First-principles data

- CdIn2SiAs4 (space group I-42m), (102) surface, ending in As over CdIn2SiAs2, from the bulk band edges: HSE06 hybrid DFT valence band maximum below the vacuum level 5.38 eV
- WC-type molybdenum mononitride (space group P-6m2), (0001)-oriented surface, a half layer of N termination above Mo: r2SCAN meta-GGA vacuum work function 5.80 eV [experiment: MoN (phase not stated): work function = 5.33 eV (capacitor top electrode material)]
- Sc6N5 (space group C2/m), (10-1)-oriented surface, Sc termination above Sc4N5: r2SCAN meta-GGA γ_surf 1.37 J/m2
- ordered Sn0.25Ge0.75Te (space group Pmn21), (010)-oriented surface, Ge termination above SnTe4, from the bulk band edges: HSE06 hybrid DFT valence band maximum below the vacuum level 4.29 eV